## stannite Cu₂CdSiTe₄ (space group #121)
DD-r2SCANH with spin-orbit coupling results
theoretical band gap: 1.1 eV

## CsBaTa₃Ru₈In₂Sn₅ (space group #47)
r2SCAN+rVV10 results
bulk modulus: 132 GPa

## ZnInAsTe (space group R3m)
r2SCANh results
theoretical band gap: 1.1 eV

## Sc₂WO₆ (space group #136)
r2SCAN+U results
volume: 12 Å³ per atom

## MgW₅O₁₆ (space group #7), element: O
r2SCAN+U results
energy of a vacancy of O in a face: 3.87 eV

## CuNbN2 (space group R-3m)
r2SCAN results
volume: 12 Å³ per atom

## K₇LaIrTa₇O₂₄ (space group #160)
r2SCANh results
formation energy: -2.9 eV per atom

## MoO₂ (space group #62)
r2SCAN results
density: 6.53 g/cm³
energy above competing phases: 28 meV/atom
cohesive energy: 5.85 eV/atom
experiment: MoO2 (P21/c): density = 6.47 g/cm³ (given as specific gravity), cohesive energy = 6.03 eV per atom (atomization enthalpy at 298 K, from measured heats, thermochemical cycle)

## RuZn₃ (space group #139)
r2SCAN results
net magnetic moment: 0.0 μB per atom

## KSrTiTaN₄ (space group #129)
r2SCAN results
formation energy: -1.3 eV per atom

## Fe₃Ga₂ (space group #12)
r2SCAN results
shear modulus: 65 GPa
Young's modulus: 165 GPa

## spinel CdIn₂Se₄
r2SCAN+rVV10 results
volume: 26 Å³ per atom

## K₂CuCl₃ (space group #62)
r2SCAN+rVV10 results
theoretical band gap: 2.6 eV

## Zr₂N₂Te (space group #139)
r2SCAN+rVV10 results
formation energy: -1.6 eV per atom

## FeRuIrGe (space group P4/nmm), (201) surface
r2SCAN results
surface energy: 1.9 J/m²

## Na₂ThOs₄Si₂P₂ (space group #129)
HSE06 results
theoretical band gap: 0.0 eV

## Ce3CdAlS7 (space group P63)
HSE06 results
theoretical least direct gap: 3.38 eV

## TiGaAlGe (space group #129), (111) facet
LDA results
surface energy: 1.2 J/m²

## LuMnSi2 (space group C2/m), neutral Mn vacancy
r2SCAN results
change of the net moment by a vacancy: 2.46 μB

## CaHgC₄ (space group #69)
r2SCAN+rVV10 results
net magnetic moment: 0.0 μB per atom

## CsKAgNbS4 (space group C2/c), no spin
r2SCAN+rVV10 results
theoretical band gap: 2.5 eV

## Hf₂N₂Te (space group #164)
r2SCAN+rVV10 results
bulk modulus: 155 GPa

## Ca₁₂Ga₁₁Si₁₂AsN₃₆ (space group #1)
HSE06 results
theoretical band gap: 3.6 eV

## Ta4Ni2Rh7Pt7 (space group P4/mmm)
r2SCAN results
remark: the magnetic order is undecided
largest atomic moment: 0.40 μB
magnetisation: 0.06 T
size of the spin polarisation at Fermi level: 1 %
lead of parallel spins over the best other order: 0.0 meV per magnetic atom

## Ra₅Hg₄Sb₂ (space group #164)
r2SCAN+D4 results
formation energy: -0.7 eV per atom

## beta-Ga2Se3 (space group Cc)
the study of doping limits (r2SCAN+rVV10, against HSE06's band edges) results
p-type doping limit above the valence-band top: -0.08 eV
n-type doping limit below the conduction-band bottom: 0.09 eV
lower doping limit: -0.08 eV

## BaLaMgWO₅N (space group #1)
r2SCAN results
shear modulus: 76 GPa
Young's modulus: 190 GPa

## Cd₄Ta₃SbO₁₄ (space group #166), (0001) facet
r2SCAN results
remark: may be polar
surface energy: 1.5 J/m²

## ScHf₄N₅ (space group #87), (310) facet
r2SCAN results
work function: 2.0 eV

## Sc₃RhS₆ (space group #15)
r2SCAN+rVV10 results
theoretical band gap: 1.5 eV

## TaMo₃Se₂S₆ (space group #25)
r2SCAN+rVV10 results
bulk modulus: 57 GPa

## rocksaline MgMoN₂
r2SCAN+rVV10 results
formation energy: -1.1 eV per atom